Formula & Space group & Method & Remark & Electron effective mass m* [m0] \\
\hline
RhF$_{3}$ & R$\bar{3}$c, #167 & revPBE & doubtful & 7.15 \\